{"formula": "La3Rh4Si4", "sg": "Immm", "xc": "DFT-r2SCAN", "elastic stiffness C11 [GPa]": 199, "elastic stiffness C12 [GPa]": 97.3, "elastic stiffness C13 [GPa]": 106, "elastic stiffness C22 [GPa]": 175, "elastic stiffness C23 [GPa]": 84.4, "elastic stiffness C33 [GPa]": 204}
{"formula": "K4Y3ScO8", "sg": "R-3m", "xc": "DFT-r2SCAN", "⟨q_Bader⟩(K) [e]": 0.81, "⟨q_Bader⟩(Y) [e]": 2.16, "⟨q_Bader⟩(Sc) [e]": 2.07, "⟨q_Bader⟩(O) [e]": -1.47}
{"formula": "Ba3Sb4O", "sg": "P21/c", "xc": "r²SCAN+rVV10", "O 2p orbital occupancy per atom": 5.2, "occupied O 2p band center relative to the valence band maximum [eV]": -2.73}
{"formula": "Sc2NiSi2", "sg": "C2/m", "xc": "DFT-r2SCAN", "elastic stiffness C46 [GPa]": 11.6}
{"formula": "K3Am(PO4)2", "sg": "P21/m", "xc": "DFT-r2SCAN", "P 3p orbital occupancy per atom": 1.1, "occupied P 3p band center relative to the valence band maximum [eV]": -6.41, "O 2p orbital occupancy per atom": 5.0, "occupied O 2p band center relative to the valence band maximum [eV]": -4.07}
{"formula": "Gd3Mg3InGa2", "sg": "P-62m", "xc": "DFT-r2SCAN", "In 5p orbital occupancy per atom": 3.3, "occupied In 5p band center relative to the Fermi level [eV]": -2.21, "Ga 4s orbital occupancy per atom": 1.3, "occupied Ga 4s band center relative to the Fermi level [eV]": -6.25, "Ga 4p orbital occupancy per atom": 2.9, "occupied Ga 4p band center relative to the Fermi level [eV]": -1.66}
{"formula": "LiHg2Cl5", "sg": "P1", "xc": "r²SCAN+rVV10 shifted to the HSE06 gap", "refractive index extrapolated to infinite wavelength": 1.91, "high-frequency dielectric constant": 3.64, "index of refraction at 589 nm": 1.96, "long-wavelength birefringence": 0.253, "birefringence at 589 nm": 0.278, "Abbe coefficient": 26}
{"formula": "NaCd6F12", "sg": "R-3", "xc": "DFT-r2SCAN", "ρλ along the worst axis [×10⁻¹⁶ Ω m²]": 59.3}